At the RPBE level, SiO2 (P3121) (α-quartz structure, in shear on (01-11) along [-12-1-3], other stresses relaxed) (remark: the indices depend on the axes' setting, which may be turned 180° about c from the usual one) shows a Cauchy shear stress τ under 1.4% shear deformation of 0.50 GPa, a Cauchy shear stress τ under 3.5% shear deformation of 1.25 GPa, a Cauchy shear stress τ under 7% shear deformation of 2.44 GPa, a Cauchy shear stress τ under 10.5% shear deformation of 3.64 GPa, a Cauchy shear stress τ under 14% shear deformation of 4.90 GPa and a Cauchy shear stress τ under 17.5% shear deformation of 6.17 GPa. According to optB88-vdW//rev-vdW-DF2, the reaction AlBr2I* → AlBrI* + Br* on Al-terminated Al3Ta(110) (remark: the same calculation in rev-vdW-DF2 missed its lab check) has an intrinsic activation energy of the surface step, from the adsorbed reactant of 0.36 eV and an ETS relative to the gas-phase reactant of -2.12 eV. At the r2SCAN meta-GGA level, an O atom (bonded to 4 In; 3.57 Å from the defect) at an O vacancy (charge +2; the missing O was bonded to 3 In; nearest metals In at 2.1 Å, In at 2.5 Å, In at 3.3 Å, In at 3.4 Å and In at 3.5 Å) in amorphous In2O3 (remark: such values missed their lab check; a learned potential made the glass; includes a lasting rearrangement of the glass) shows a ¹⁷O quadrupolar coupling constant C_Q of 1.56 MHz and an asymmetry parameter η of the electric field gradient tensor of 0.49. According to BEEF-vdW on rev-vdW-DF2 geometries, an ordered monolayer of the carboxylic acid C13H10O2 (R-COOH → RCOO* + H*, R = biphenyl-4-yl, H* on a surface anion) on bare Cu2O(111) surface (molecules packed at 4.84 per nm², 3 to a cell) (remark: not checked against measurements; a non-stoichiometric surface may be more stable; not every molecule is bonded to the surface; protons moved, so the layer isn't quite the equation's product; includes a rearrangement of the surface) has a reaction energy per molecule relative to the uncoated surface and gas-phase molecules (negative = favorable) of -1.46 eV. According to PBE0-D3(BJ), the gas-phase reaction Mo(CH2CHCH2)4 → Mo(CH2CHCH2)2(CH2CHCH) + CH3CHCH2 (remark: the same calculation in ωB97M-V missed its lab check on main-group barriers) has an activation enthalpy at 298 K (one step) of 223.4 kJ/mol and a ΔS‡ at 298 K and 1 bar for one step of 15 J/(mol K). At the r2SCAN meta-GGA level, a complex of a missing gallium atom and a substitutional hafnium impurity at the indium site in indium gallium zinc oxide (P2/m) (row-type Ga/Zn order, net charge -2, at the In position surrounded by 6 O between 2.15 and 2.21 Å away) (remark: such values missed their lab check, which had only other elements) shows a Zn 2p binding energy shift relative to defect-free bulk in the initial-state approximation (single atom 2.9 Å from the defect centre) of -0.66 eV, a Ga 2p binding energy shift relative to defect-free bulk in the initial-state approximation (single atom 2.9 Å from the defect centre) of -0.73 eV, a Zn 2p binding energy shift relative to defect-free bulk in the initial-state approximation (single atom 3.9 Å from the defect centre) of -0.36 eV, a Ga 2p binding energy shift relative to defect-free bulk in the initial-state approximation (single atom 4.4 Å from the defect centre) of -1.16 eV and a Zn 2p binding energy shift relative to defect-free bulk in the initial-state approximation (single atom 4.4 Å from the defect centre) of -1.11 eV. At the harmonic transition-state theory on rev-vdW-DF2 level, the reaction NH3* → NH2* + H* on Mo(321) precovered with 9.0 C per nm² (1.11 nm² cell) (remark: this method missed its lab check on clean surfaces' barriers; the surface itself rearranges; the search may have missed a lower arrangement of the layer; may include a further rebuilding of the surface; any barrier to entering the layer is left out) shows a log10 of the reactive uptake coefficient at 300 °C, excluding site blocking by the layer of 0.0. At the ωB97X-D3(BJ) level, gaseous Cu(PF3)⁺ (singlet, cation of: (trifluorophosphine)copper) shows a ZPVE of 0.294 eV, an ω_min (harmonic) of 146 1/cm and a maximum harmonic vibrational wavenumber of 1015 1/cm.